Simulation summary

Q: What does PBEsol give for a Re3Mo4Ta3Li4N16(210) slab (space group Amm2)?
A: The surface energy σ is 2.29 J/m^2.

Q: What does r2SCAN give for a GaAg3Sc4(100) slab (space group P4/mmm)?
A: The surface energy σ is 1.28 J/m^2.

Task: estimate the r2SCAN result for a MnHfAs2(01-11) slab (space group P-3m1).
Answer: surface energy σ 1.10 J/m^2

Q: What does r2SCAN+rVV10 give for a TlSbO3(01-15) slab (space group R3m)?
A: The surface energy σ is 1.01 J/m^2.

Q: What does r2SCAN+rVV10 give for a Bi6ThTcO32N8(021) slab (space group Cm)?
A: The surface energy σ is 0.11 J/m^2.

Q: What does r2SCAN+rVV10 give for a CdPbI4(103) slab (space group I41/a)?
A: The surface energy σ is 0.19 J/m^2.

Task: estimate the r2SCAN result for a Mo5N3(10-10) slab (space group P63/mmc).
Answer: surface energy σ 2.60 J/m^2

Q: What does r2SCAN give for the (0001) surface of Gd4Bi2O9 (space group P-3m1)?
A: The surface energy σ is 0.03 J/m^2.

Q: What does r2SCAN+rVV10 give for a NbKTe2(10-13) slab (space group P63/mmc) (remark: may be polar)?
A: The surface energy σ is 0.49 J/m^2.

Task: estimate the r2SCAN result for the (120) surface of BaCaSn2 (space group Pmn21).
Answer: surface energy σ 0.49 J/m^2

Task: estimate the r2SCAN result for a NbAlCa2O6(01-12) slab (space group R-3).
Answer: surface energy σ 1.36 J/m^2

Q: What does r2SCAN give for an Al2CuSc(210) slab (space group Fm-3m) (remark: perhaps lowered by a distortion)?
A: The surface energy σ is 0.91 J/m^2.